DFT results

Within PET-OMAD-S (machine-learned potential), Sc4AgIn2Ga (R-3m) (remark: without LO-TO splitting) is found to have a top zone-centre optical mode of 217 1/cm.

the SrPdCuAsSb (100) surface (#129) (thickness t = 4.5 Å) was studied in DFT (PBEsol), where its work function φ equals 4.1 eV.